crystal; space group; case; functional; specific surface energy [J m⁻²]
Ag3TeSe4; Pmn2_1; (110) facet, 11.0 Å film; MACE-MPA-0 (machine-learned potential); 0.10